Calculations on TaMoN2 [P-3m1] (-0.8% biaxial strain in the (10-10) plane) with PET-OMAD-S (machine-learned potential) yield a strain energy per atom of 2.735 meV atom⁻¹ and a mean biaxial stress (tension positive) of -5.363 GPa. With MACE-MPA-0 (machine-learned potential), we obtain for tetragonal KHF$_{2}$ (+1.5% [100] uniaxial strain) a strain energy per atom of 0.421 meV atom⁻¹ and a uniaxial stress σ (positive in tension) of 0.620 GPa. With PET-MAD-S 1.6 (machine-learned potential), we obtain for Ag2ZnSnS4 [I-42m] (+0.75% biaxial strain in the (110) plane) a strain energy per atom of 0.841 meV atom⁻¹ and a mean biaxial stress (tension positive) of 0.770 GPa. With r²SCAN, we obtain for RuTe2 [Pa-3] (+3% biaxial strain in the (001) plane) a strain energy per atom of 33.74 meV atom⁻¹ and a mean biaxial stress (tension positive) of 7.569 GPa. With PET-MAD-S 1.6 (machine-learned potential), we obtain for trigonal ZnCdS$_{2}$ [No. 156] (+2% biaxial (0001) strain at constant perpendicular cell length) a strain energy per atom of 7.582 meV atom⁻¹ and a mean biaxial stress (tension positive) of 2.612 GPa. With LDA, we obtain for orthorhombic NbTaO$_{5}$ [No. 25] (sheared by +1.2% between the [100] and [010] axes) a strain energy per atom of 0.090 meV atom⁻¹ and a τ$_{shear}$ of 0.178 GPa. Calculations on trigonal Sn$_{3}$ZrSe$_{8}$ [No. 164] (+1.5% biaxial (0001) strain at constant perpendicular cell length) with LDA yield a strain energy per atom of 4.921 meV atom⁻¹ and a mean biaxial stress (tension positive) of 2.071 GPa. With CHGNet 0.3.0+D3(BJ) (machine-learned potential), we obtain for Ba2Si [Fm-3m] (+0.75% biaxial strain in the (001) plane) a strain energy per atom of 0.627 meV atom⁻¹ and a mean biaxial stress (tension positive) of 0.337 GPa. With MACE-MPA-0 (machine-learned potential), we obtain for Li2MnF6 [P42/mnm] (-1.6% biaxial strain in the (001) plane) a strain energy per atom of 1.911 meV atom⁻¹ and a mean biaxial stress (tension positive) of -1.822 GPa. Calculations on orthorhombic RuAsP [No. 31] (uniaxial ε_[001] = -2.25%, ε$_{⊥}$ = 0) with PET-MAD-S 1.6+D3(BJ) (machine-learned potential) yield a strain energy per atom of 9.830 meV atom⁻¹ and a uniaxial stress σ (positive in tension) of -9.375 GPa. With PET-OMat-S (machine-learned potential), we obtain for ScInY2O6 [R3] (-3% biaxial strain in the (10-10) plane, other dimensions held) a strain energy per atom of 24.63 meV atom⁻¹ and a mean biaxial stress (tension positive) of -10.27 GPa. Calculations on trigonal GaInCu$_{2}$O$_{4}$ [No. 164] (sheared by +4.5% between the [11$\bar{2}$0] and [1$\bar{1}$00] axes) with PET-OMat-S+D3(BJ) (machine-learned potential) yield a strain energy per atom of 3.792 meV atom⁻¹ and a τ$_{shear}$ of 2.204 GPa.